Calculated properties

When a defect pair of a Ga atom occupying a Mg lattice site and a Ga atom occupying a Mg lattice site in periclase (MgO) (charge +1, spin 1/2, about C2v symmetry, nucleus: Mg with 6 O at 2.05 to 2.13 Å, 4.32 Å from the atom with the most spin, mean of 2 alike) is calculated with HSE (remark: this charge is never the stable one; the isotropic part lacks core polarization), the principal ²⁵Mg hyperfine value (smallest in size) is -6.57 MHz, the principal ²⁵Mg hyperfine value (middle in size) is -6.57 MHz and the principal ²⁵Mg hyperfine value (largest in size) is -7.47 MHz.